First-principles data

hexagonal scandium trialuminide (P6_3/mmc) by r²SCAN => plasma energy 4.35 eV, Fermi velocity vF (rms) 7.22 ×10⁵ m/s, electrical resistivity times electron MFP 20.5 ×10⁻¹⁶ Ω m², lowest Drude plasma frequency 4.07 eV, plasma frequency along the direction where it is highest 4.86 eV, ρλ product along the best axis 17.0 ×10⁻¹⁶ Ω m²
tetragonal Au4MnMg (P4/mmm) by r²SCAN => magnitude of ms(Mn) with SOC 4.19 Bohr magnetons
monoclinic Ru2CoSr6O12 (C2/m) by r²SCAN+U shifted to the HSE06 gap => RI (λ = 589 nm, ⊥ ab plane) 2.28, refractive index nb at 589 nm 2.71, RI at 589 nm (along a) 3.82
monoclinic CuRuLa3 (C2/m) by r²SCAN => La 5d electron count per atom (filled states) 2.3, barycentre of the filled part of the La 5d band referenced to the Fermi energy -1.64 eV, La 4f electron count per atom (filled states) 0.2, barycentre of the filled part of the La 4f band referenced to the Fermi energy -1.57 eV, Ru 4d electron count per atom (filled states) 7.3, barycentre of the filled part of the Ru 4d band referenced to the Fermi energy -2.02 eV
RbLiCeBr6 (P-31c) by r²SCAN+rVV10 shifted to the HSE06 gap => theoretical onset energy in excess of the band gap Eg 0.14 eV, E_onset (direct absorption, α = 10/μm) 2.87 eV, α_direct at λ = 589 nm 0.00 per μm, ideal solar cell efficiency η (thickness L = 0.5 μm, direct absorption) 6.9 %
Sr2Ti6O11N2 (Cm) by r²SCAN => Ti 3d electron count per atom (filled states) 2.0, occupied Ti 3d band center relative to the valence band maximum -3.47 eV, O 2p electron count per atom (filled states) 5.0, occupied O 2p band center relative to the valence band maximum -3.07 eV, N 2p electron count per atom (filled states) 4.1, occupied N 2p band center relative to the valence band maximum -1.62 eV
monoclinic ZnSc3O (C2/m) by r²SCAN => plasma energy 2.23 eV, Fermi velocity vF (rms) 2.73 ×10⁵ m/s, electrical resistivity times electron MFP 28.6 ×10⁻¹⁶ Ω m², lowest Drude plasma frequency 1.41 eV, plasma frequency along the direction where it is highest 2.79 eV, ρλ product along the best axis 18.9 ×10⁻¹⁶ Ω m²
Ba3Ir4Ge4 (I-43m) by r²SCAN => electronic density of states N(EF) with SO coupling 0.56 per eV per atom
orthorhombic Cu3La2Si3 (Amm2) by r²SCAN => La-5d N(EF) per eV per La atom 0.59, La-4f N(EF) per eV per La atom 0.060, Cu-3d N(EF) per eV per Cu atom 0.090, Si-3p N(EF) per eV per Si atom 0.26
hexagonal Bi2Ca3Sb (P6_3/mcm) by r²SCAN+rVV10 => mean Bader basin volume V_Bader of Ca 16.0 Å^3, mean Bader basin volume V_Bader of Bi 51.5 Å^3, mean Bader basin volume V_Bader of Sb 49.9 Å^3
BaSnAsO (P63mc) by r²SCAN+rVV10 => ε2^inter(3 eV) 5.8, ε2^inter(5 eV) 4.6
rhombohedral Ga2CuPt4Mg (R-3m) by r²SCAN => unsigned quadrupole coupling constant (QCC) of Cu 1.22 MHz, highest ν_NQR(Cu) 0.609 MHz, principal EFG component Vzz at the Ga site 0.27 ×10²¹ V/m², electric field gradient asymmetry η at the gallium nucleus 0.00, unsigned quadrupole coupling constant (QCC) of Ga 1.10 MHz, highest ν_NQR(Ga) 0.549 MHz
tetragonal Rh2ScSr (P4/mmm) by r²SCAN => heat of formation -0.56 eV/atom
monoclinic iron vanadate (C2/m) by HSE06 => theoretical lowest direct bandgap 3.05 eV; vs measured: FeVO4 (P-1): optical gap = 2.1 eV
tetragonal InAgY2 (P4/mmm) by r²SCAN => principal EFG component Vzz at the Y site -0.47 ×10²¹ V/m², electric field gradient asymmetry η at the yttrium nucleus 0.00, principal EFG component Vzz at the Ag site 3.46 ×10²¹ V/m², electric field gradient asymmetry η at the silver nucleus 0.00, principal EFG component Vzz at the In site -8.67 ×10²¹ V/m², electric field gradient asymmetry η at the indium nucleus 0.00
monoclinic Re3Nd2B6 (C2/c) by r²SCAN => C46 -10.6 GPa